Simulation summary

[r²SCAN] CoSi2 (Fm-3m, cubic), unsupported 2.97-nm-thick nanosheet with (111) faces, made, 29-layer slab, Si-terminated on both sides, outermost Si–Si interlayer spacing 1.53 Å before relaxation, transport along [10-1] at 300 K, projected onto atomic spheres: percentage of ballistic conductance due to states more than 75% localized within 5 Å of the surface = 3 %
[r²SCAN] WC (P-6m2), free-standing 4.97 nm thick (0001) film, 35 atomic layers, both faces W-terminated, 300 K, current along [11-20], by projection on atomic spheres: percentage of ballistic conductance due to states more than 75% localized within 5 Å of the surface = 22 %
[r²SCAN] MoP (P-6m2, hexagonal), unsupported 3.02-nm-thick nanosheet with (0001) faces, made, 19 atomic layers, Mo-terminated on both sides, T = 300 K, transport along [11-20], projected onto atomic spheres: percentage of ballistic conductance due to states more than 75% localized within 5 Å of the surface = 15 %
[r²SCAN] Ir (Fm-3m, cubic), unsupported 3-nm-thick nanosheet with (110) faces, made, 22 atomic layers thick, [1-10] transport at 300 K, states projected onto atom-centered spheres: percentage of ballistic conductance due to states more than 75% localized within 5 Å of the surface = 6 %
[PBEsol] Pt (Fm-3m), free-standing 3.05 nm thick (110) film, 22 atomic layers, 300 K, current along [1-10], by projection on atomic spheres: percentage of ballistic conductance due to states more than 75% localized within 5 Å of the surface = 4 %